| Crystal | Symmetry | Case | Theory | Result |
|---|---|---|---|---|
| Ni4InSb | P-6m2 | - | r2SCAN+rVV10 | mass density 9.71 g/cm3; energy relative to the most stable decomposition products 95 meV per atom; cohesion energy 4.26 eV per atom; electronic DOS g(E$_{F}$) 0.62 per eV per atom |
| Al$_{3}$Ca$_{2}$Li | No. 166 | - | r2SCAN meta-GGA | bulk modulus B 47 GPa |
| SnCdK$_{2}$O$_{4}$ | No. 82 | - | r2SCAN meta-GGA | total magnetic moment per atom 0.00 μ_B/atom |
| Mn$_{2}$NiTe$_{4}$ | No. 227 | (111) slab | r2SCAN meta-GGA | surface energy γ 0.38 J/m2 |